First-principles data

Within r2SCAN+rVV10, the reaction O-H* + HfCp(NMe2)3 → O-Hf(NMe2)3* + CpH (with further changes of bonds; HfCp(NMe2)3 = (cyclopentadienyl)tris(dimethylamido)hafnium) on rutile SnO₂(110) terminated by 4.7 terminal and 4.7 bridging OH groups per nm² (A = 1.29 nm² per cell) (remark: other bonds change too; sensitive to the slab's thickness) is found to have a d(Hf–O) of the new bond in the product of 2.13 Å.
The reaction O-H* + Hf(MeCp)2Me(OMe) → O-Hf(MeCp)2Me* + MeOH (Hf(MeCp)2Me(OMe) = methoxo(methyl)bis(methylcyclopentadienyl)hafnium) on 4H-SiC(0001) slab with every top-layer silicon atom terminated by one OH group (A = 0.98 nm² per cell) was studied in r2SCAN+rVV10 (remark: on the hexagonally stacked one of this polytype's two terraces), where its d(Hf–O) of the new bond in the product equals 2.12 Å.